At the r2SCAN+rVV10 level, ZnAl4S7 (space group Pmn21) (at 600 K) shows a 3rd-order/2nd-order force ratio in percent for thermal displacements with classical statistics of 25, a % of heat-carrying phonon scattering from 4ph processes of 24 and a percentage of κ_lat carried by phonon coherences of 20.